When the (1 1 0) facet of cubic CoRuY$_{2}$ (Fm$\bar{3}$m, No. 225) (slab thickness = 7.1 Å) is calculated with HSE12s, the electronic density of states near the Fermi level (within about 0.2 eV) is 0.599 states/eV per atom, the spin polarization near the Fermi level is -19.65 % and the highest spin magnetic moment among all atomic sites is 1.912 Bohr magnetons.

When a (001)-oriented film of C$_{5}$Hf$_{4}$V (t$_{film}$ ≈ 11 Å, surface ∥ parent {100}_cubic) is calculated with mBEEF (remark: doubtful), the electronic density of states near the Fermi level (within about 0.2 eV) is 0.242 states/eV per atom.

We ran vdW-DF2 on tetragonal AgTe$_{2}$Zn (I$\bar{4}$2d, No. 122) and found that its electronic density of states near the Fermi level (within about 0.2 eV) is 0.662 states/eV per atom.

When the (1 0 0) facet of tetragonal CuFePd$_{2}$ (I4/mmm, No. 139) (slab thickness = 7.8 Å) is calculated with DFT-HSE06 (remark: doubtful: the cells may be in different spin or electronic states, so their differences needn't come from the stated change), the electronic density of states near the Fermi level (within about 0.2 eV) is 0.233 states/eV per atom, the spin polarization near the Fermi level is -8.90 % and the highest spin magnetic moment among all atomic sites is 3.656 Bohr magnetons.